Sr2STe in P4/mmm, No. 123, using the Ba2STe cell parameters by HSE → average nearest-neighbor distance ⟨d_NN⟩ 3.379 angstrom, mean distance d_avg of the 6 nearest atoms from the Sr site 3.380 angstrom
InGa2AlP4 in I-42m, No. 121 by vdW-DF-cx → calculated bandgap 1.51 eV